Computed values

formula  symmetry  functional  remark  highest optical phonon frequency at Γ [cm^-1]
orthorhombic Ba$_3$S$_2$Se  No. 71  r²SCAN+rVV10  without LO-TO splitting  199
hexagonal trirubidium arsenide (Rb$_3$As)  No. 194  r²SCAN+rVV10  without LO-TO splitting  107
CaGa2Se2S2  Cccm  r²SCAN  without LO-TO splitting  381
tetragonal BiCoIrO$_6$  No. 102  r²SCAN+U  without LO-TO splitting  700
monoclinic AgO$_4$Se  No. 15  r²SCAN  without LO-TO splitting  865
cubic Cu$_4$InMg  No. 216  r²SCAN  without LO-TO splitting  306
hexagonal Ba$_3$Ca$_2$FO$_{12}$P$_3$  No. 176  r²SCAN  has imaginary modes; without LO-TO splitting  1077
monoclinic F$_6$MgNb  No. 12  r²SCAN  without LO-TO splitting  657
hcp rhenium  No. 194  r²SCAN  without LO-TO splitting  114
monoclinic H$_3$O$_8$PRb$_2$Se  No. 7  r²SCAN  without LO-TO splitting  2752
Rb2S2  P-62m  r²SCAN+rVV10  without LO-TO splitting  484
orthorhombic AgOSY  No. 54  r²SCAN  has imaginary modes; without LO-TO splitting  613